DFT results

ensemble Monte Carlo (on r2SCAN's valleys corrected by HSE06) predicts that CuGaMg2Te4 (I-42m) has a drift velocity of electrons in an electric field of 20 kV/cm of 0.511 10⁷ cm/s.

ensemble Monte Carlo (on r2SCAN's valleys corrected by HSE06, with an input set by hand) gives β-O2Pt (bands: hse06, direction: fastest, kelvin: 300, field: 20, length: 50, deformation: 0.5) (remark: with an input chosen by hand) a drift velocity of electrons in an electric field of 20 kV/cm of 0.286 10⁷ cm/s, a mean electron energy ⟨E⟩ (F = 20 kV/cm) of 0.046 eV, an average electron transit velocity for the first 50 nm traveled in a 20 kV/cm field of 0.25 10⁷ cm/s and a MC-simulated electron mobility μn along the applied field of 190 cm²/(V s).

ensemble Monte Carlo (on r2SCAN's valleys corrected by HSE06) gives chalcopyrite CuAlSe2 (I-42d) a drift velocity of electrons in an electric field of 20 kV/cm of 1.696 10⁷ cm/s.

ensemble Monte Carlo (on r2SCAN's valleys corrected by HSE06) gives AlGeTe (R-3m) a drift velocity of electrons in an electric field of 20 kV/cm of 0.793 10⁷ cm/s.